double perovskite La$_{2}$ZnTiO$_{6}$(010) surface (8.4 Å thick film) was studied in r2SCAN+rVV10, where its IP equals 6.08 eV.

RbLiO(110) surface (Pnma) (9.2 Å thick film) was studied in DFT (PBEsol), where its electron affinity χ equals 1.17 eV.

Sr$_{2}$Ca$_{4}$La (P3m1) was studied in MACE-MPA-0 (machine-learned potential), where its isotropic shear modulus μ (Hill approximation) equals 8.50 GPa, its aggregate Young's modulus Y (VRH) equals 22.00 GPa, its single-crystal elastic constant C11 equals 32.21 GPa, its single-crystal elastic constant C12 equals 15.63 GPa, its single-crystal elastic constant C13 equals 6.73 GPa and its single-crystal elastic constant C33 equals 37.25 GPa.

CaSbO$_{4}$(110) surface (P$\bar{1}$) (11.4 Å thick film) was studied in HSEsol, where its calculated electronic band gap equals 4.22 eV.